{"compound": "AlC4SiTi6", "space_group": "No. 187", "system": "at p = 8 GPa", "method": "r2SCAN+rVV10", "density of states within about 0.4 eV of the Fermi level [states/eV per atom]": 0.285}
{"compound": "AsB6N5", "space_group": "No. 38", "method": "r2SCAN+rVV10", "remark": "doubtful", "density of states within about 0.4 eV of the Fermi level [states/eV per atom]": 0.083}
{"compound": "Co3N4", "space_group": "Fd-3m", "system": "on the lattice of Co3O4", "method": "DFT-PBEsol", "remark": "doubtful", "density of states within about 0.4 eV of the Fermi level [states/eV per atom]": 0.844}
{"compound": "CuCrTiS4", "space_group": "Imma", "system": "+0.5% biaxial strain in the (100) plane", "method": "DFT-PBEsol", "density of states within about 0.4 eV of the Fermi level [states/eV per atom]": 0.320, "spin polarisation near the Fermi level [%]": 30.88, "largest spin moment on one atom [μB]": 2.672, "energy relative to the unstrained cell [meV/atom]": 0.348, "mean in-plane stress, positive in tension [GPa]": 0.850}
{"compound": "CaMn2P2", "space_group": "No. 164", "system": "nonmagnetic calculation", "method": "DFT-PBE", "density of states within about 0.4 eV of the Fermi level [states/eV per atom]": 1.113}
{"compound": "Mo3ReS8", "space_group": "No. 25", "system": "+1.5% [010] uniaxial strain", "method": "optB88-vdW", "density of states within about 0.4 eV of the Fermi level [states/eV per atom]": 0.240}
{"compound": "La2Mo3O10Zn", "space_group": "No. 119", "system": "using the La2ZnTi3O10 cell parameters", "method": "TPSS", "density of states within about 0.4 eV of the Fermi level [states/eV per atom]": 0.485}
{"compound": "C2NbSi", "space_group": "No. 156", "system": "+2% equibiaxial strain in (0001)", "method": "DFT-PBE", "remark": "doubtful: the average over energy may be far from the value at the Fermi level itself, and can even change the other way", "density of states within about 0.4 eV of the Fermi level [states/eV per atom]": 0.314}
{"compound": "Co4Fe7Ni3", "space_group": "No. 6", "system": "applied [001]–[010] shear of +2.25%", "method": "DFT-PBE", "density of states within about 0.4 eV of the Fermi level [states/eV per atom]": 1.013, "spin polarisation near the Fermi level [%]": -44.37, "largest spin moment on one atom [μB]": 2.619}
{"compound": "NbWMo2S8", "space_group": "Imm2", "system": "-0.5% biaxial strain in the (010) plane", "method": "GFN1-xTB (tight binding)", "remark": "doubtful: it relaxed to a cell whose proportions differ from the given one's by over 8%", "density of states within about 0.4 eV of the Fermi level [states/eV per atom]": 0.289, "energy relative to the unstrained cell [meV/atom]": 0.366, "mean in-plane stress, positive in tension [GPa]": -0.913}
{"compound": "ClMgPV", "space_group": "No. 123", "system": "(001) biaxial strain, ε_∥ = -2.25%, ε_⊥ = 0", "method": "LDA (VWN)", "remark": "doubtful", "density of states within about 0.4 eV of the Fermi level [states/eV per atom]": 0.703}
{"compound": "N3NbTaZr", "space_group": "No. 15", "system": "-0.5% [001] uniaxial strain", "method": "DFT-PBE", "density of states within about 0.4 eV of the Fermi level [states/eV per atom]": 0.346, "energy relative to the unstrained cell [meV/atom]": 0.293, "uniaxial stress, positive in tension [GPa]": -1.585}
{"compound": "ordered NbAs0.5P0.5", "space_group": "No. 8", "method": "DFT-PBEsol", "density of states within about 0.4 eV of the Fermi level [states/eV per atom]": 0.279}
{"compound": "Ge3PbSi2", "space_group": "No. 8", "system": "using the SnSi2Ge3 cell parameters", "method": "DFT-PBEsol", "density of states within about 0.4 eV of the Fermi level [states/eV per atom]": 0.124}
{"compound": "Cu5W", "space_group": "No. 182", "method": "DFT-PBEsol", "remark": "doubtful: the average over energy may be far from the value at the Fermi level itself, and can even change the other way", "density of states within about 0.4 eV of the Fermi level [states/eV per atom]": 0.661}
{"compound": "As3B4In4P5", "space_group": "No. 25", "method": "PBE+D3", "density of states within about 0.4 eV of the Fermi level [states/eV per atom]": 0.102}